Computed values

With GGA-PBE, we obtain for Mg1 O2 Zn1 in R$\bar{3}$m, rhombohedral (+1.2% [0001] uniaxial strain) a strain averaged over the two transverse directions of -0.256 %.

Calculations on Ge4 Si1 Ta3 in P$\bar{4}$3m, cubic with GGA-PBE yield a density of states within about 0.2 eV of the Fermi energy of 0.676 states/eV per atom.

Calculations on B2 Co1 Mn1 in Pmn2$_1$, orthorhombic with LDA yield a density of states within about 0.2 eV of the Fermi energy of 0.617 states/eV per atom, a spin polarisation near the Fermi level of -34.67 % and a largest atomic spin magnetic moment of 1.481 μB.

With revPBE+D3(BJ), we obtain for InGa2AlO6 in Cm (+2% biaxial strain in the (010) plane, other dimensions held) a CBM effective mass of 0.24 m_e.

Calculations on a nanosheet of Se2 Ti1 with GGA-PBEsol yield a mean NN distance of 2.534 angstrom, an out-of-plane distance between the outermost atoms of 3.114 angstrom, an a-axis length of 3.463 angstrom and an average distance from the Ti site to its 6 nearest neighbors of 2.534 angstrom.

With LDA, we obtain for Al1 B1 C1 Se1 in P3m1, trigonal a theoretical electronic band gap of 0.00 eV.

With r2SCAN+D4, we obtain for HgSb in Pbca a density of states within about 0.4 eV of the Fermi energy of 0.105 states/eV per atom.

With optB86b-vdW, we obtain for LaMnO3 in Pnma a density of states within about 0.4 eV of the Fermi energy of 0.234 states/eV per atom, a spin polarisation near the Fermi level of 3.13 % and a largest atomic spin magnetic moment of 3.531 μB. Experimentally, LaMnO3 (Pnma) has an ordered moment of 3.7 μB (orthorhombic, for Mn, 4.2 K).